Computed values

| Crystal | Symmetry | Functional | net magnetic moment μ [Bohr magnetons per atom] |
|---|---|---|---|
| monoclinic WV<sub>3</sub>O<sub>8</sub> | P2/m | GGA-PBEsol | 0.34 |